HfNb2N in P4/nmm (biaxially strained by +3% in the (001) plane, cell otherwise fixed) was studied in PET-MAD-S 1.6 (machine-learned potential), where its energy relative to the unstrained structure equals 28.98 meV per atom and its ⟨σ∥⟩ (tension positive) equals 9.597 GPa.